DFT results

Q: What does DFT-r2SCAN give for Au4InGaSn2 (Imma)?
A: The number of 4s electrons per gallium atom in filled states is 1.5, the centroid of the occupied Ga 4s PDOS (E_F = 0) is -5.90 eV, the number of 4p electrons per gallium atom in filled states is 2.0, the centroid of the occupied Ga 4p PDOS (E_F = 0) is -3.80 eV, the number of 5s electrons per tin atom in filled states is 1.7 and the centroid of the occupied Sn 5s PDOS (E_F = 0) is -6.93 eV.

Task: estimate the r²SCAN+U result for Cu₂EuNaF₈ (I422).
Answer: number of 5d electrons per europium atom in filled states 0.9, europium 5d band centre (filled states only, valence band top at zero) -3.51 eV, number of 4f electrons per europium atom in filled states 6.1, europium 4f band centre (filled states only, valence band top at zero) -0.54 eV, number of 3d electrons per copper atom in filled states 9.1 and copper 3d band centre (filled states only, valence band top at zero) -2.79 eV

Q: What does DFT-r2SCAN give for ordered W₀.₁₂₅Mo₀.₈₇₅ (R3̄m)?
A: The number of 5d electrons per tungsten atom in filled states is 4.8, the centroid of the occupied W 5d PDOS (E_F = 0) is -3.07 eV, the number of 4d electrons per molybdenum atom in filled states is 5.1 and the centroid of the occupied Mo 4d PDOS (E_F = 0) is -2.99 eV.

Task: estimate the DFT-r2SCAN result for Sc₃As (Pnma).
Answer: number of 3d electrons per scandium atom in filled states 1.9, centroid of the occupied Sc 3d PDOS (E_F = 0) -1.23 eV, number of 4s electrons per arsenic atom in filled states 1.6, centroid of the occupied As 4s PDOS (E_F = 0) -11.60 eV, number of 4p electrons per arsenic atom in filled states 4.1 and centroid of the occupied As 4p PDOS (E_F = 0) -3.69 eV